First-principles data

Within r2SCAN+D4, triclinic C₁₈H₄F₄N₄Te₄ (No. 2) is found to have a lowest q = 0 optical phonon frequency ν_opt (minus sign if imaginary) of 24.67 1/cm.